First-principles data

Y₂PTe (space group P6₃/mmc), (112̄0) slab, 8.1 Å thick film / r2SCAN+SOC / density of states within about 0.2 eV of the Fermi level: 0.488 states/eV per atom
Heusler Co₂FeGe (space group Fm3̄m) / rMS-RPBEl / density of states within about 0.4 eV of the Fermi level: 0.677 states/eV per atom / spin polarisation near the Fermi level: -54.23 % / largest spin moment on one atom: 3.007 μB
Cr₂W₃ (space group P4/mmm), (110) slab, 4.3 Å thick film / r2SCAN / work function: 4.71 eV
SnCa₂Te₃ (space group P3̄m1), (101̄0) slab, 11.6 Å thick film / HSE06 / calculated smallest direct gap: 1.296 eV